Computed values

DFT (PBEsol) gives a slab model of the (110) surface of YNbPd (about 9 Å thick) a density of states within about 0.2 eV of the Fermi level of 1.074 states/eV per atom.
SevenNet-l3i5 (machine-learned potential) predicts that a Pb substitutional on Pt in PtAu4 (R-3m) (1 in 7) has a substitution energy of -0.17 eV.
r2SCAN meta-GGA gives the (001) surface of MnFe2 (Fmmm) (18.1 Å film) (remark: doubtful) a density of states within about 0.2 eV of the Fermi level of 1.318 states/eV per atom, a spin polarisation near the Fermi level of -8.62 % and a largest spin moment on one atom of 2.796 μB.
DFT (PBEsol) gives PtNi2Si6 (P-3m1) a density of states within about 0.2 eV of the Fermi level of 0.307 states/eV per atom.